Computed values

Ba2SbAs3P2 (P1, no. 1) was studied in PET-OMAD-S (machine-learned potential), where its bulk modulus equals 38 GPa.
Within MACE-MPA-0 (machine-learned potential), an aluminum-for-tin substitution (Al_Sn) (site 3 of 3) in Pb5Sn3S4Se4 (Pmm2, no. 25) (1 out of 6) is found to have a substitution energy of 0.00 eV.
Within DFT-LDA, the (010) surface of IrPTe (Pmn21) (19.6 Å film) (remark: doubtful: it includes the strain energy of another functional's geometry) is found to have a surface energy of 1.64 J/m².
Within HSE03, NiSn3 (P6_3/m, no. 176) is found to have a density of states within about 0.2 eV of the Fermi level of 0.321 states/eV per atom.
Mo substituting for Nb (12-fold site) in Nb5Te4 (I4/m) (1 in 15) was studied in GGA-PBEsol (remark: doubtful: it relaxed to a cell whose proportions differ from the given one's by over 8%), where its substitution energy equals 0.90 eV.
the CsCl-type YAl (110) surface (film thickness 10.1 Å) was studied in r²SCAN-L, where its work function equals 3.30 eV.
Within r2SCAN meta-GGA, the Mo2RuCu (110) surface (P4mm, no. 99) (film thickness 9.0 Å) is found to have a mean distance to the nearest neighbour of 2.541 Å, a distance between the film's outermost nuclei of 7.407 Å and a shortest distance between two atoms of 2.504 Å.
Within PET-OMAD-S (machine-learned potential), Hg3S2Te (Cc) is found to have a shear modulus (Hill average) of 13.58 GPa, a Young's modulus (Hill average) of 37.35 GPa, a Poisson's ratio (Hill average) of 0.375, a longitudinal speed of sound in a polycrystal of 2.946 km/s, a transverse speed of sound in a polycrystal of 1.319 km/s and an elastic Debye temperature of 145.7 K.